Within DFT-r2SCAN, a neutral Nb vacancy (4-fold site) in Nb5S2 in P-1 (28-atom cell, S-rich) is found to have a formation energy of 0.53 eV.
A Sn(In) center (site 1 of 6) in In₆AlP₆As in R3m (1 of 18 replaced) was studied in PET-MAD-S 1.6+D3(BJ) (machine-learned potential), where its substitution energy equals 0.76 eV.
A v(Sb)× center in AuSnSb in P3m1 (27-site supercell, all Δμ = 0 relative to the elemental phases) was studied in AM05 (remark: doubtful: it includes the strain energy of another functional's geometry), where its formation energy equals 1.25 eV.
The (111) surface of UIr3 in Pm-3m (6.9 Å film) was studied in HSEsol (remark: doubtful: it includes the strain energy of another functional's geometry), where its surface energy γ equals 2.68 J/m².
Within DFT-r2SCAN, a Te(Br) center in SrCoO₂Br in Cmcm (1 of 6 replaced) is found to have an a of 5.678 angstrom, a b of 12.77 angstrom, a lattice parameter c of 5.340 angstrom, an average nearest-neighbor distance at the 5-coordinate dopant site of 3.137 angstrom and a change in average atomic volume of 0.130 %.
A neutral B interstitial in Cu6InO8Cl in Fm-3m (32-atom cell) was studied in DFT-r2SCAN, where its maximum host-atom displacement equals 0.224 angstrom.
Within DFT-PBEsol, a (010) slab of Pb₄SnS₄Se in Imm2 (slab thickness = 11.8 Å) is found to have an ionization potential of 4.30 eV.
A neutral Ga-on-Fe antisite in Mg2FeGa3 in P63/mmc (36-atom cell) was studied in DFT-r2SCAN, where its electronic density of states near the Fermi level (within about 0.4 eV) equals 0.345 states/eV per atom, its spin polarisation near the Fermi level equals -31.65 %, its net spin magnetisation per cell equals 9.444 μ_B and its maximum site-projected spin moment equals 2.331 μ_B.